Computed values

crystal	method	remark	result
crystalline Ir<sub>3</sub>Zr on an a-ZrO<sub>2</sub> substrate, with 7 O/nm² at the interface	DFT (r2SCAN)	a learned potential made the glass	Φ<sub>m</sub> of the separated electrode 4.818 eV; work of separation W<sub>sep</sub> without relaxation 4.221 J m-2
Y<sub>3</sub>Hf on an a-Al<sub>2</sub>O<sub>3</sub> substrate	DFT (r2SCAN)	a learned potential made the glass	Φ<sub>m</sub> of the separated electrode 2.985 eV
Cd3Co on amorphous ZrO2	DFT (r2SCAN)	a learned potential made the glass	Φ<sub>m</sub> of the separated electrode 3.870 eV; work of separation W<sub>sep</sub> without relaxation 0.581 J m-2
largely disordered Ba on amorphous ZrO2 with 7 O/nm² between them	DFT (r2SCAN)	a learned potential made the glass	Φ<sub>m</sub> of the separated electrode 2.624 eV